gaseous MoOF3 | ωB97M-V//ωB97X-D3(BJ) | ground-state spin multiplicity: 2
the reaction IrCp(CO)2* → IrCp(CO)* + CO* on Ir(211) | rev-vdW-DF2 (remark: it probably has a faster way to split) | Ir-C distance in the transition state (breaking bond): 2.40 Å | magnitude of the transition state's imaginary frequency (rigid slab): 193 cm-1 | net Bader charge on the adsorbate in the transition state: -0.31 e | zero-point correction to the forward barrier: -0.03 eV
methylated amorphous SiO2 as a model for SiOCH, with 2.8 Si–CH3 nm⁻² and 1.4 OH nm⁻², reaction O-H* + Hf(NMe2)4 → O-Hf(NMe2)3* + HNMe2 (Hf(NMe2)4 = tetrakis(dimethylamido)hafnium) at a full inhibitor layer of acetic acid (bound by AcOH + OH* → C2H3O2* + H2O; 0.7 per nm²), 10 Pa gas pressure, 1.45 nm² cell | transition-state theory on rev-vdW-DF2//r2SCAN+rVV10 (remark: not checked against measurements; from a constrained structure, not a true saddle; one patch of a glass that a learned potential made; the slab may have a lower form; the top may be a constrained point on the way into the layer; with estimated vibrations) | Arrhenius activation energy of the reaction from the adsorbed state (250 °C): 0.55 eV | log10 of the rate constant of the reaction from the adsorbed state in s⁻¹ (250 °C): 4.6 | log10 of the reverse rate constant in s⁻¹ (250 °C): 0.5 | log10 of the reaction probability per collision (250 °C): -8.7
one Ir atom on free-standing monolayer 1H-MoS2 with one S vacancy in the top face, under 2% biaxial tensile strain, adatom site after deposition from below | r2SCAN+rVV10 | Bader charge of Ir: 0.21 e | Hirshfeld moment of Ir: 0.63 μB | net spin moment: 1 μB | shortest Ir-S distance: 2.21 Å | shortest Ir-Mo distance: 2.64 Å
slab model of the tetragonal HfO2 (110) surface (P42/nmc, free-standing, 6 cation layers), 2 O replaced with 2 NH per face per 26 Å² surface unit cell, indices based on a 3.6 × 3.6 × 5.2 Å unit cell | one-shot HSE06 on r2SCAN+rVV10 orbitals and geometries (remark: not checked against measurements) | energy of the crystal that it was cut from relative to the bulk monoclinic (P21/c) phase: 155.5 meV per cation
2L WS2 (3R, AbA/BcB), stacking written from the bottom layer up, anion sites capitalized, field-effect doping with two symmetric gates, 300 K electronic temperature, no relaxation upon doping | rev-vdW-DF2 (remark: not checked against measurements) | share of the carriers on layer 1 from the bottom with 0.3×10¹³ electrons per cm²: 0.61 | share of the carriers on layer 2 from the bottom with 0.3×10¹³ electrons per cm²: 0.39 | share of the carriers on layer 1 from the bottom with 1×10¹³ electrons per cm²: 0.59 | share of the carriers on layer 2 from the bottom with 1×10¹³ electrons per cm²: 0.41 | share of the carriers on layer 1 from the bottom with 3×10¹³ electrons per cm²: 0.57 | share of the carriers on layer 2 from the bottom with 3×10¹³ electrons per cm²: 0.43
gas-phase reaction As(NHMe)3 → As(NHMe)2 + NHMe | ωB97M-V//PBE0-D3(BJ) (remark: not checked against measurements) | bond dissociation enthalpy at 298 K: 269.3 kJ/mol | Gibbs energy of reaction at 298 K and 1 bar: 213 kJ/mol | Gibbs energy of reaction at 500 K and 1 bar: 175 kJ/mol | Gibbs energy of reaction at 700 K and 1 bar: 137 kJ/mol
an isolated pair of neutral Be and Se atoms, lowest electronic state found, the interaction energy over the bare nuclei's repulsion | scalar-relativistic r2SCAN (remark: not checked against measurements) | screening function (0.35 Å apart): 0.145 | screening function (0.4 Å apart): 0.121 | screening function (0.45 Å apart): 0.0998 | screening function (0.5 Å apart): 0.0816 | screening function (0.6 Å apart): 0.0550 | screening function (0.7 Å apart): 0.0384
a parallel bilayer of InSe sliding from AbbA BccB to AbbA CaaC stacking, at -1% biaxial strain, sites lettered from the bottom, anions in capitals | DFT (LDA) (remark: not checked against measurements) | energy of a shear domain wall (Frenkel-Kontorova model): 0.678 eV/nm | energy of a tensile domain wall (Frenkel-Kontorova model): 1.150 eV/nm | width of a tensile domain wall (Frenkel-Kontorova model): 5.77 nm
Ru(0001)-(1×1)-H with H in all fcc hollows, C atom (bonded to 2 H and 2 C; one of 2 alike) of intact adsorbed 3-hexyne, coverage = 0.99/nm2 | RPBE ΔSCF on r2SCAN+rVV10 geometries (remark: not checked against measurements; at best metastable, as a reacted form is lower; a bond of the surface opens) | core-level C 1s binding-energy shift (relative to C bonded to 2 H and 2 C in gaseous hexyne, after adding the adsorbate-free surface's work function): -1.84 eV
O vacancy with 2 La in place of 2 Hf beside it near the interface of monoclinic HfO2(001) on amorphous SiO2, 0.7 Å from interface 1 in m-HfO2 | HISS (remark: one site in one model; the same calculation in HSE06 missed its lab check) | transition level above valence band of monoclinic HfO2 (+2/0): 1.00 eV | transition level above valence band of monoclinic HfO2 (0/-1): 5.96 eV | transition level above valence band of monoclinic HfO2 (-1/-2): 6.49 eV
hydrogenated amorphous silicon nitride (SiN:H) with 20% H (modelled as Si44N62H26), reaction Si-N + H2 → Si-H + H-N of one molecule with one Si-N bond, lowest found in a search over such bonds | r2SCAN on r2SCAN+rVV10 geometries (remark: barely checked against measurements; the glass is a bond-switching model; probably about 0.2 eV too low, to judge by coupled cluster on molecules; the attacked bond doesn't fully break) | transition-state energy (relative to the free gas and the empty glass): 1.33 eV
4H-CSi in No. 186, interstitial nickel (Ni_i), μ_tot(q = +2) = 2 μB, μ_tot(q = +1) = 1 μB, q = +1 in a metastable atomic configuration | DFT-r2SCAN (remark: such values missed their lab check) | emission width at 0 K (electron capture at charge +2): 0.30 eV
aqueous cleavage of the Si-Si bond of SiH3-SiH3 (a cluster model of silicon) by water (helped by HF), 3 extra explicit H2O, [etchant] = 1 M, direct route, no adduct | PBE0-D3(BJ)/SMD//B3LYP-D4 (remark: this method missed its lab check; the change with temperature is unreliable) | log10 of the Eyring rate per bond in s⁻¹ (80 °C, 1 mol/L of etchant): -8.8
polar orthorhombic (Pca21) ZrO2 with Ba on 3.12% of the cation sites and compensating vacancies on 1.56% of the O sites, (001) film at 0% biaxial strain, one quasi-random Zr31BaO63 cell, single domain, axis 1 the long one and 3 along the polarization as counted from fluorite | r2SCAN+rVV10 (remark: not checked against measurements) | elastic constant C11: 356 GPa | elastic constant C22: 349 GPa | elastic constant C33: 351 GPa | elastic constant C23: 115 GPa | elastic constant C13: 104 GPa | elastic constant C12: 134 GPa
the gas-phase dissociative electron attachment e⁻ + BOCl2 → BCl2⁻ + O | B2GP-PLYP-D3(BJ)//ωB97X-D3(BJ) (remark: not checked against measurements) | thermochemical threshold energy at 0 K: 4.47 eV